At the r2SCAN+D3(BJ)-ATM+SOC level, Au2Cu2In3Sn (P3m1, no. 156) (remark: doubtful: it includes the strain energy of another functional's geometry) shows an energy of mixing ΔE_mix (reference states: AuCuSn2 and AuCuIn2, both in space group P-3m1) of -5.109 meV per atom.